Computed values

crystal & symmetry & case & method & remark & net μ$_{spin}$ per cell [Bohr magnetons] & maximum atom-resolved spin moment [Bohr magnetons] \\
\hline
Mo$_2$W$_2$S$_7$Te & #156 & As$_\text{S}$ (site 5 of 7), 1 in every 21 substituted & HSEsol & doubtful & 0.111 & 0.018 \\